At the optB88-vdW//r2SCAN+rVV10 level, the reaction O-H* + WF6 → O-WF5* + HF on methyl-functionalized amorphous SiO2 (model of SiOCH) with 2.8 Si-CH3/nm² and 1.4 OH/nm² (1.45 nm² cell) (remark: r2SCAN+rVV10 missed its lab check on barriers; one patch of a glass that a learned potential made; the slab may have a lower form) shows an activation energy E_a referenced to the adsorbed state of 0.99 eV and an energy of the transition state with respect to the separated reactants of 0.38 eV.
At the ωB97M-V//r2SCAN+rVV10 level, the reaction Si-H* + SiH2I2 → Si-SiH2I* + HI on Si(100)-(2×1), with one H on each dimer atom (1.18 nm² cell) (remark: r2SCAN+rVV10 missed its lab check on barriers; other bonds change too; the saddle may be that of another motion) shows an activation energy E_a referenced to the adsorbed state of 1.69 eV, an energy of the transition state with respect to the separated reactants of 1.18 eV and a largest local barrier along the path, from an on-path minimum of 1.84 eV.